Calculated properties

r2SCAN meta-GGA gives Hf$_2$CBi (space group R-3m, no. 166) a phonon-limited resistivity at 300 K along the best direction in r2SCAN of 19.46 μΩ cm, a ratio of the highest to the lowest resistivity by direction in r2SCAN of 4.85, a phonon-limited resistivity at 77 K by Ziman's formula of 5.52 μΩ cm, a rise of the phonon-limited resistivity with temperature at 300 K in r2SCAN of 0.353 % per K, a Drude lifetime of the electrons at 300 K in r2SCAN of 5.7 fs and a plasma energy in r2SCAN of 5.72 eV.